Simulation summary

| Crystal | Space group | Case | Functional | Calculated energy gap [eV] |
|---|---|---|---|---|
| rhombohedral Ni<sub>2</sub>Pd<sub>2</sub>Co<sub>3</sub> | R3m, No. 160 | -1.6% (0001) biaxial strain | DFT-PBE | 0.00 |